First-principles data

Formula  Space group  System  Method  out-of-plane strain ε⊥ for the (0001) orientation [%]
NaGeO6I  P312  biaxially strained by -2% in the (0001) plane  hybrid DFT (HSE06)  1.339
Ga3RuCaLi  R3m  biaxially strained by -0.75% in the (0001) plane  DFT (r2SCAN)  0.462